crystal; space group; theory; SOC-induced valence-band spin splitting [meV]; valence-band linear Rashba/Dresselhaus spin-splitting coefficient [eV Å]; spin splitting ΔCB [meV]; k-linear conduction-band spin-splitting coefficient [eV Å]
TlScF4; C2/c; r²SCAN with spin–orbit coupling; 0.00; 0.00; 0.00; 0.00
FrI2F; P4/mmm; r²SCAN with spin–orbit coupling; 0.00; 0.00; 0.00; 0.00
TlCrO4F; C2/m; r²SCAN with spin–orbit coupling; 0.00; 0.00; 0.00; 0.00
silicon dioxide; C2/c; r²SCAN with spin–orbit coupling; 0.00; 0.00; 0.00; 0.00